Formula & Space group & System & Functional & Remark & Result & lab value \\
\hline
zinc-blende InSb & F-43m & - & B3PW91 & doubtful: the run may have ended in a false, metastable or unconverged electronic or spin state & computed energy gap 0.00 eV & band gap = 0.17 eV (zincblende, 300 K) \\
Rb2Zr3OF12 & R-3m & neutral Rb interstitial, 36-atom cell & DFT (PBEsol) & - & net spin magnetisation per cell 1 μ_B; highest spin moment of any atom 0.086 μ_B & - \\